Computed values

When Y3Sc3RhPbSi in P-6 is calculated with optPBE-vdW, the energy of mixing from Y3Sc3RhSi2 and Y3Sc3RhPb2 in the P-62m structure is 4.627 meV/atom.